Simulation summary

1. ordered Ge<sub>0.8</sub>Si<sub>0.2</sub> (I4/mmm): HSE06 density of states within about 0.2 eV of the Fermi level 0.300 states/eV per atom
2. ZrHgTe<sub>2</sub> (R-3m), with the lattice vectors of ZrHgSe<sub>2</sub>: PBEsol density of states within about 0.2 eV of the Fermi level 0.323 states/eV per atom, mean Fermi velocity 5.856 10⁵ m/s
3. HfZrInAl (P4mm), with the lattice vectors of HfTiInAl: r2SCAN density of states within about 0.2 eV of the Fermi level 0.632 states/eV per atom, mean Fermi velocity 4.424 10⁵ m/s, Drude plasma energy (mean over directions) 4.958 eV, Drude plasma energy (in the basal plane) 5.716 eV, Drude plasma energy (along c) 2.898 eV, resistivity times mean free path, ρλ (mean over directions) 11.10 10⁻¹⁶ Ω m²
4. Pb3Ge5 (Amm2), on the lattice of Sn3Ge5: TPSS density of states within about 0.2 eV of the Fermi level 0.166 states/eV per atom